DFT results

C2H10N2O6P2Zn2 [P21/c, #14], missing H atom (VH), site multiplicity 4, Wyckoff letter e, coordinates 0.14 0.58 0.93 / r2SCAN+rVV10 with HSE06 band edges (remark: further charges may be stable) / emission FWHM at 300 K for electron capture in charge state +1: 1.14 eV
AsBaSe3 [P21/c, #14], substitutional I on the Se site (ISe), site multiplicity 4, Wyckoff letter e, coordinates 0.36 0.5 0.27 / r2SCAN+rVV10 with HSE06 band edges / PL FWHM (300 K, hole capture, initial charge 0): 0.37 eV
calcium orthostannate (Ca2SnO4) [Pbam, #55], Sn interstitial (Sn_{i}) / HSE (remark: further charges may be stable) / PL FWHM (300 K, hole capture, initial charge +3): 0.80 eV
H8O8PtSr2 [P21/c, #14], substitutional Li on the Sr site (LiSr) / r2SCAN with HSE06 band edges (remark: further charges may be stable) / emission FWHM at 300 K for electron capture in charge state 0: 0.79 eV
AuFO [R-3, #148], substitutional Cl on the O site (ClO) / r2SCAN with HSE06 band edges / PL FWHM (300 K, hole capture, initial charge 0): 0.31 eV
Ga2MgN4Si [I-42m, #121], substitutional C on the N site (CN) / r2SCAN with HSE06 band edges / emission FWHM at 300 K for electron capture in charge state 0: 0.54 eV
Al4Ba6O15Sc2 [P2/c, #13], substitutional N on the O site (NO), site multiplicity 2, Wyckoff letter e, coordinates 0 0.72 0.25 / r2SCAN with HSE06 band edges (remark: further charges may be stable) / emission FWHM at 300 K for electron capture in charge state 0: 0.65 eV
O4SnTi [I41md, #109], substitutional F on the O site (FO), Wyckoff 8b, (x, y, z) = (0, 0.2, 0.24) / r2SCAN with HSE06 band edges (remark: further charges may be stable) / PL FWHM (300 K, hole capture, initial charge 0): 0.63 eV
BaHfN2 [P4/nmm, #129], Ba on the Hf site (BaHf) / r2SCAN with HSE06 band edges / PL FWHM (300 K, hole capture, initial charge -2): 0.40 eV
wolframite-type scandium tantalate, substitutional Zr on the Sc site (ZrSc) / HSE / PL FWHM (300 K, hole capture, initial charge 0): 0.68 eV
lithium tantalate (LiTaO3) [Pnma, #62], substitutional N on the O site (NO), crystallographic site 8d, x/a = 0.2, y/b = 0.6, z/c = 0.71 / r2SCAN with HSE06 band edges / emission FWHM at 300 K for electron capture in charge state 0: 0.74 eV
pirquitasite (silver zinc tin sulfide) [I-4, #82], substitutional N on the S site (NS) / r2SCAN with HSE06 band edges / emission FWHM at 300 K for electron capture in charge state 0: 0.24 eV